DFT results

- AgIn₄SbSe₈ in R3m, neutral selenium monovacancy (V_Se) (next to 3 In and 1 Sb), 28-atom supercell, referenced to the pure elements: N12 (remark: doubtful: it includes the strain energy of another functional's geometry) formation energy E_f 0.94 eV
- La2Rh4AuAs3 in P-4m2, neutral Rh vacancy (site 3 of 3), 30-atom cell, from the pure elements: MS0 (remark: doubtful: it includes the strain energy of another functional's geometry) formation energy E_f -0.30 eV
- Pb8S3SeTe4 in R-3m, neutral Te vacancy (site 2 of 2), 32-atom cell, from the pure elements: DFT-PBEsol formation energy E_f 2.14 eV
- In₃Ga₂N₅ in Imm2, neutral gallium monovacancy (V_Ga), 30-atom supercell, referenced to the pure elements: SevenNet-l3i5 (machine-learned potential) formation energy E_f 7.13 eV
- SrAu4Sb in F-43m, neutral Au-on-Sb antisite, 24-atom cell, from the pure elements: DFT-HSE06 (remark: doubtful: it includes the strain energy of another functional's geometry) formation energy E_f -0.26 eV
- V₃Rh₅ in Amm2, neutral rhodium monovacancy (v_Rh) (site 3 of 3), 32-atom host supercell, Rh-rich regime: DFT-PBEsol formation energy E_f 3.01 eV
- V₆MnCo in P4/mmm, neutral manganese on the cobalt site (Mn_Co), 32-atom supercell, referenced to the pure elements: DFT-r2SCAN formation energy E_f 0.01 eV
- Pt₃S₂Se₂Te₂ in Cm, neutral selenium monovacancy (V_Se) (site 2 of 2), 36-atom supercell, referenced to the pure elements: PET-MAD-S 1.6 (machine-learned potential) (remark: doubtful: it includes the strain energy of another functional's geometry) formation energy E_f 2.01 eV
- ZrNb₄VN₆ in R3, neutral nitrogen monovacancy (v_N) (site 1 of 2), 48-atom supercell, referenced to the pure elements: PET-MAD-S 1.6 (machine-learned potential) formation energy E_f 2.23 eV
- TiPt₄S₄Se₆ in P3m1, neutral native titanium interstitial (Tiᵢ), 45-atom supercell, referenced to the pure elements: SevenNet-0 (machine-learned potential) (remark: doubtful: it includes the strain energy of another functional's geometry) formation energy E_f -2.71 eV
- PuAl3 in Pm-3m, neutral Pu-on-Al antisite, 32-atom cell, Pu-rich: PET-OMat-S (machine-learned potential) (remark: not the ground state) formation energy E_f 0.05 eV
- Mg₃Sc₄Rh in P4/mmm, neutral scandium monovacancy (V_Sc) (13-fold site), 32-atom supercell, referenced to the pure elements: DFT-PBEsol formation energy E_f 2.09 eV
- BaPdZnAl in R3m, neutral palladium on the zinc site (Pd_Zn), 32-atom supercell, referenced to the pure elements: DFT-r2SCAN formation energy E_f -0.52 eV
- Pt₅AgZn₆ in Cmmm, neutral platinum monovacancy (V_Pt) (site 1 of 3), 36-atom supercell, referenced to the pure elements: DFT-r2SCAN formation energy E_f 1.77 eV
- Ti2Co3Al3 in P4mm, neutral Co vacancy (next to 2 Al, 6 Co and 4 Ti), 32-atom cell, from the pure elements: r2SCAN+rVV10 formation energy E_f 1.39 eV
- Rb₂NaNbOF₅ in I4mm, neutral fluorine monovacancy (V_F) (2-fold site), 30-atom supercell, referenced to the pure elements: PET-MAD-S 1.6 (machine-learned potential) formation energy E_f 6.74 eV
- Pb₂SnSeTe₂ in P1, neutral selenium monovacancy (V_Se) (next to 3 Pb and 3 Sn), 24-atom supercell, referenced to the pure elements: DFT-HSE06 (remark: doubtful: it includes the strain energy of another functional's geometry) formation energy E_f 2.32 eV
- ZrTi₂Sn₂S₁₀ in P3m1, neutral oxygen in an interstitial position (Oᵢ), 45-atom supercell, referenced to the pure elements: rVV10 formation energy E_f -1.20 eV
- Ca₂Au₃Zn₆ in P31m, neutral calcium monovacancy (V_Ca), 33-atom supercell, referenced to the pure elements: DFT-HSE06 (remark: doubtful: it includes the strain energy of another functional's geometry) formation energy E_f 3.05 eV
- HfTiGe₂O₈ in Imm2, neutral titanium on the germanium site (Ti_Ge) (site 2 of 2), 24-atom supercell, referenced to the pure elements: DFT-HSE06 formation energy E_f -4.85 eV
- MgAuSb in I4̄m2, neutral magnesium monovacancy (V_Mg), 24-atom supercell at -2% equibiaxial strain parallel to (001), pure elements as reservoirs: optB88-vdW formation energy E_f 0.96 eV
- Sc₂GaAl₂N₅ in Imm2, neutral gallium monovacancy (V_Ga), 50-atom supercell, referenced to the pure elements: DFT-PBEsol formation energy E_f 7.46 eV
- YPd₃AuB in P3̄1m, neutral boron monovacancy (V_B), 36-atom supercell, referenced to the pure elements: DFT-PBEsol formation energy E_f 0.43 eV
- KMgAgS₂ in P2/c, neutral xenon in an interstitial position (Xeᵢ), 40-atom supercell, referenced to the pure elements: DFT-r2SCAN formation energy E_f 1.86 eV